compound & space group & system & functional & remark & result & experimental value \\
\hline
TaFe2Pt & No. 119 & - & MACE-MPA-0 (machine-learned potential) & - & bulk modulus 211 GPa & - \\
CoAsP & No. 14 & - & DFT-HSE06 & - & volumetric mass density 6.638 g cm⁻³; ⟨dNN⟩ 2.230 angstrom; a 5.680 angstrom; b 5.658 angstrom; lattice parameter c 5.700 angstrom; lattice angle β of the conventional cell 115.8 ° & - \\
VNi2Al (110) & No. 123 & 7.5 Å film & DFT-PBEsol & - & DOS within ~0.2 eV of EF 0.861 states/eV per atom & - \\
Pd3Ge & No. 140 & silver on the palladium site (Ag_Pd) (13-fold site), 1 in 24 & HSEsol & - & DOS within ~0.4 eV of EF 0.206 states/eV per atom & - \\
vysotskite (palladium monosulfide) & No. 84 & - & PBEsol+DMFT & - & maximum long-time d-shell magnetic moment in the paramagnetic phase 0.021 Bohr magnetons; highest instantaneous on-site magnetic moment of the d electrons 0.833 Bohr magnetons & - \\
Sc4CSe3 & Cmmm & neutral C vacancy, 32-atom cell, from the pure elements & DFT-HSE06 & doubtful: it includes the strain energy of another functional's geometry & E_f 2.14 eV & - \\
CaPtSn & P-62m & (10-10) surface, 6.4 Å film & HSE12s & - & theoretical band-gap energy 0.00 eV & - \\
NaAlSe2 & No. 12 & neutral selenium vacancy (V_Se) (3-fold site), 32-atom cell & DD-PBE0 & - & theoretical widest band gap in the vicinity of the Fermi level 3.785 eV; theoretical E_gap (HOMO-LUMO) 3.785 eV & - \\
ZrPd2Cu (100) & No. 139 & 5.9 Å film & DFT-HSE06 & - & theoretical band-gap energy 0.00 eV & - \\
ceria (CeO2) & Fm-3m & (110) surface, 9.5 Å film & HISS & - & theoretical band-gap energy 3.78 eV & bulk CeO2 (Fm-3m): band gap 3.19 eV \\
SrRhBi (010) & No. 11 & 4.5 Å film & HSEsol & doubtful: it includes the strain energy of another functional's geometry & surface formation energy 0.89 J/m2 & - \\
W2MoS4Te2 & - & neutral sulfur vacancy (V_S) (site 4 of 4) in a sheet, 27-atom cell & DFT-PBEsol & doubtful & valence band maximum below the vacuum level 4.51 eV & - \\
CoAl4 & No. 139 & gallium on the aluminum site (Ga_Al) (12-fold site), 1 in 36 & optB86b-vdW & - & DOS within ~0.4 eV of EF 0.440 states/eV per atom & - \\
Sc6NiGa5 & No. 65 & - & DFT-HSE06 & - & theoretical band-gap energy 0.00 eV & - \\
Cs2KIrF6 (110) & No. 225 & 9.6 Å film & DFT-HSE06 & - & ⟨dNN⟩ 2.261 angstrom; separation of the film's two opposite outermost atomic planes 9.016 angstrom; separation of the closest pair of atoms 1.986 angstrom & - \\
La2RhAu3Zn4 & No. 115 & neutral zinc vacancy (V_Zn) (site 1 of 3), 30-atom cell & DFT-r2SCAN & - & DOS within ~0.4 eV of EF 0.582 states/eV per atom & - \\
Rh3Ni (110) & No. 47 & 10.8 Å film & HSEsol & doubtful: it includes the strain energy of another functional's geometry & surface formation energy 2.45 J/m2 & - \\
Lu2GeSiO7 & No. 8 & neutral hydrogen interstitial defect (H_i), 33-atom cell & DFT-PBEsol & - & total spin magnetic moment of the cell 1 Bohr magnetons; highest spin magnetic moment among all atomic sites 0.166 Bohr magnetons & - \\
yttrium(III) fluoride (0001) & No. 165 & 6.9 Å film & DFT-r2SCAN & - & valence band maximum below the vacuum level 9.23 eV & - \\
TiPd3 & No. 139 & - & DFT (LDA) & - & theoretical band-gap energy 0.00 eV & - \\
Cd5Zn3S6Te2 & No. 160 & antimony on the cadmium site (Sb_Cd) (site 5 of 5), 1 in 15 & DFT-r2SCAN & - & a 4.137 angstrom; lattice parameter c 82.66 angstrom; mean distance between the dopant and its 4 nearest neighbours 2.780 angstrom; atomic volume change ΔΩ/Ω0 0.957 % & - \\
Al6As5Sb & No. 6 & neutral antimony on the arsenic site (Sb_As) (site 5 of 5), 24-atom cell & r2SCAN0 & - & theoretical widest band gap in the vicinity of the Fermi level 2.311 eV; theoretical E_gap (HOMO-LUMO) 2.311 eV & - \\
La3AuAg3 (100) & No. 44 & 9.3 Å film & HSE03 & - & DOS within ~0.2 eV of EF 0.695 states/eV per atom & - \\
NaPrTiO4 (100) & No. 129 & 3.7 Å film & DFT-HSE06 & - & EA 1.54 eV & - \\